Crystal, Case, Functional, Remark, Result
α-cristobalite SiO2(101) surface with 4.9 single silanol groups per nm², "band of the torsion of OH bonded to Si (one mode per cell) at the reacting site before the step Zn-O-H* + HfCl4 → Zn-O-HfCl3* + HCl (earlier: ZnMe2 binds at O-H and loses Me as CH4, then H2O replaces the grafted group's Me with OH, releasing CH4), 1.6 nm² cell", r2SCAN+rVV10, not checked against measurements, surface-normal component of the infrared intensity per cell 0.7 km/mol
m-HfO2, "F_O-S_O pair, charge -1, on the O site with 3 Hf at 2.04 to 2.14 Å, atom: F with 3 Hf at 2.12 to 2.36 Å, 5 O at 2.47 to 2.68 Å and 1 S at 2.65 Å, part of the defect", r2SCAN ΔSCF, "such values missed their lab check, which had only other elements", "F 1s core-level binding energy shift relative to substitutional F on the O site in charge state +1 -1.29 eV; initial-state component of the F 1s XPS chemical shift, referenced to fluorine substituting for oxygen in the +1 charge state -1.06 eV; final-state contribution to the F 1s core-level shift relative to F on the O site in charge state +1 -0.23 eV"